DFT results

compound	space group	method	result
CaAg2F4	Cmmm	DFT-r2SCAN	effective electron mass in the c direction 0.52 mₑ; effective mass of electrons along the crystallographic b axis 0.52 mₑ; electron m* (∥ a) 0.55 mₑ
BaAl2P2	P2_1/m	DFT-r2SCAN	effective mass of electrons along the crystallographic b axis 0.16 mₑ; me* (9° from a*) 1.2 mₑ; effective electron mass at 9° to the c direction 1.6 mₑ
Sr2AlMoO6	I4/mmm	r2SCAN+U	effective mass of conduction electrons within the a–b plane 1.4 mₑ; effective electron mass in the c direction 0.81 mₑ
K2MgSnSe4	I-42m	r2SCAN+rVV10	effective mass of conduction electrons within the a–b plane 0.57 mₑ; effective electron mass in the c direction 0.32 mₑ
Ca2BiScO6	P2_1/c	DFT-r2SCAN	me* at 9° from the ab-plane normal 0.67 mₑ; effective mass of electrons along the crystallographic b axis 0.70 mₑ; conduction-band effective mass at 9° from the a axis 1.0 mₑ
Ca2ScNbO6	C2/m	DFT-r2SCAN	effective mass of electrons along the crystallographic b axis 0.53 mₑ; effective electron mass in the c direction 0.78 mₑ; electron effective mass perpendicular to the bc plane 5.8 mₑ
Li2Ni5O10	C2/m	r2SCAN+U	conduction-band effective mass at 5° from [101] 1.7 mₑ; effective mass of electrons along the crystallographic b axis 2.4 mₑ; conduction-band effective mass at 2° from [10−1] 4.4 mₑ
Y3NTe3	P2_1/c	r2SCAN+rVV10	out-of-plane (⊥ ab) electron effective mass m* 0.71 mₑ; electron m* (∥ a) 1.6 mₑ; effective mass of electrons along the crystallographic b axis 1.6 mₑ
C10H18O7	P2_1	r2SCAN+rVV10	effective mass of electrons along the crystallographic b axis 4.5 mₑ; electron m* (∥ a) 9.7 mₑ
Tl3Bi2SbSe6	C2/m	r2SCAN+rVV10	me* at 2° from the ab-plane normal 0.10 mₑ; conduction-band effective mass normal to that direction 0.15 mₑ
SrHfS3	R-3	r2SCAN+rVV10	effective mass of conduction electrons within the a–b plane 1.5 mₑ; effective electron mass in the c direction 0.78 mₑ
K2HgF4	Fdd2	DFT-r2SCAN	electron m* (∥ a) 0.64 mₑ; effective mass of electrons along the crystallographic b axis 0.68 mₑ; effective electron mass in the c direction 0.79 mₑ
Ba4Sm2Cu2O9	P-4n2	DFT-r2SCAN	effective electron mass in the c direction 1.1 mₑ
CaAlSiH	P3m1	DFT-r2SCAN	effective mass of conduction electrons within the a–b plane 0.25 mₑ; effective electron mass in the c direction 1.5 mₑ
K3PbIrO6	R-3c	DFT-r2SCAN	effective mass of conduction electrons within the a–b plane 21 mₑ; effective electron mass in the c direction 5.2 mₑ
Sr4BiSe2I	P2/m	r2SCAN+rVV10	effective mass of electrons along the crystallographic b axis 0.24 mₑ; conduction-band effective mass at 2° from [101] 0.30 mₑ; effective electron mass m*e (∥ [10−1]) 1.3 mₑ